First-principles data

| Formula | Space group | Functional | Remark | Result |
|---|---|---|---|---|
| Ta4InC2As | P-6m2 | PBEsol | - | elastic modulus C33 328.6 GPa; elastic modulus C44 149.1 GPa; Poisson's ratio (Voigt–Reuss–Hill average) 0.262; polycrystalline longitudinal sound velocity 5.237 km/s; polycrystalline transverse sound velocity 2.976 km/s; Debye temperature Θ_D from the average sound velocity 402.6 K |
| tetragonal Ta8Ru3Cu5 | P4mm, no. 99 | r2SCAN | - | elastic modulus C33 291.4 GPa; elastic modulus C44 106.7 GPa; Poisson's ratio (Voigt–Reuss–Hill average) 0.333; polycrystalline longitudinal sound velocity 4.870 km/s; polycrystalline transverse sound velocity 2.435 km/s; Debye temperature Θ_D from the average sound velocity 327.8 K |
| tetragonal Tl8Al | I4/mmm, no. 139 | r2SCAN | - | elastic modulus C33 41.20 GPa; elastic modulus C44 6.91 GPa; Poisson's ratio (Voigt–Reuss–Hill average) 0.430 |
| Sc3Co2Zn | P4/mmm | r2SCAN | not the ground state; doubtful | elastic modulus C33 158.0 GPa; elastic modulus C44 63.21 GPa; Poisson's ratio (Voigt–Reuss–Hill average) 0.280; polycrystalline longitudinal sound velocity 5.786 km/s; polycrystalline transverse sound velocity 3.198 km/s; Debye temperature Θ_D from the average sound velocity 420.1 K |